Within DFT (r2SCAN), Be2F5Rb (P31m, #157) is found to have a density of 3.05 g cm⁻³, an energy relative to competing phases of 14 meV/atom and an E_coh of 5.01 eV/atom.

FeMn2Ni (P4/mmm, #123) was studied in DFT (r2SCAN), where its root-mean-square Fermi speed ⟨v_F²⟩^(1/2) equals 3.61 10⁵ m/s.

Within DFT (r2SCAN), HgNbS2 (P-6m2) (wavelength: 633, thickness: 10) is found to have an a* (CIE 1976 L*a*b*) of 1, a b* (yellowness/blueness) of -10, a chroma of 10, a flat-surface solar absorptance of 61 %, a luminous transmittance in daylight (10 nm film) of 56 % and a spectral width of the hyperbolic region of 0.00 eV.

Within DFT (r2SCAN), NbP3 (Pnma, #62) is found to have a ΔHf of -0.4 eV/atom.

sulvanite-type Cu3TaS4 (P-43m) (temperature: 300, bands: hse06, carriers: electrons, doping: 19) was studied in perturbation theory (r²SCAN), where its ε_inf specified in the AMSET settings equals 5.8.

sodium thiosulfate (Cm, #8) was studied in hybrid DFT (HSE06), where its calculated band gap equals 5.7 eV.

PdSb5 (P-3m1, #164) (spin-restricted) was studied in DFT (r2SCAN), where its mean atomic volume equals 26 Å³/atom.

Within the Bethe-Salpeter equation (on r²SCAN's bands), BaGeO6SrTi (Pmmm, #47) is found to have a BSE-calculated electron–hole binding energy of the lowest-lying spin-singlet exciton of 0.563 eV, an E(first bright exciton) − E(S1) of 302 meV, a total oscillator strength of the lowest bright exciton of 0.46 per nm³, a lowest bright exciton oscillator strength for optimally polarised light of 1.4 per nm³ and a ΔEST of 111.3 meV.

Ba2CuS2Br2 (I4/mmm) was studied in DFT-PBEsol, where its electron–phonon coupling constant times mean square phonon energy equals 128 meV² and its ωln equals 15.2 meV.

InNaS2 (R-3m, #166) was studied in r²SCAN+rVV10, where its magnetic moment per atom equals 0.0 μ_B/atom.

AgBr4Na3 (Pm-3m, #221) was studied in DFT (r2SCAN), where its optical dielectric constant equals 3.33, its wavenumber of the softest optical phonon equals 38 cm^-1, its top of the phonon spectrum at Γ with the LO–TO correction applied equals 198 cm^-1 and its in-phase vibration frequency of Ag and its periodic replicas equals 50 cm^-1.

IrRbS2 (R3m, #160) was studied in DFT (r2SCAN), where its calculated band gap equals 1.5 eV.